{"formula": "clean (110) surface of In0.5Ga0.5As", "case": "C atom (bonded to O, and to Ga of the surface) of intact adsorbed CO, adsorbed at a surface density of 0.69 × 10¹⁴ per cm²", "xc": "r2SCAN ΔSCF on r2SCAN+rVV10 geometries", "remark": "not checked against measurements; the alloy is an ordered stand-in", "initial-state part of the C 1s shift (relative to C bonded to O in gaseous CO) [eV]": 1.45}
{"formula": "α-Al2O3", "sg": "R-3c", "case": "C-Zr pair (C_O–Zr_Al), charge -1, atom: C with 3 Al at 1.86 to 1.95 Å and 1 Zr at 1.96 Å, part of the defect", "xc": "r2SCAN ΔSCF", "remark": "such values missed their lab check", "initial-state part of the C 1s shift (relative to C on Al's site at charge +1) [eV]": -12.02}